{"compound": "reaction HCHO* → CH2* + O* on Ru(0001) precovered with 1.3 hfac per nm²", "system": "1.59 nm² cell, hfac: hexafluoroacetylacetonate", "method": "optB88-vdW//rev-vdW-DF2", "remark": "the same calculation in rev-vdW-DF2 missed its lab check on clean surfaces' barriers; any barrier to entering the layer is left out", "energy of the transition state relative to the gas-phase reactant [eV]": -0.49}